Simulation summary

With DFT-r2SCAN, we obtain for an a-Ta0.9Zr0.1O2.45 gate dielectric on 4H-SiC (remark: a learned potential made the glass) a dielectric film density of 6.536 g/cm³ and an ε∞ of the gate dielectric of 3.876.